First-principles data

Q: What does the study of adsorption in HSE06 (starting from r2SCAN+rVV10's structures) give for the (010) surface of CsCuHfSe3 (space group Cmcm) (slab: large)?
A: The E_ads of CO (HSE06) is -0.12 eV.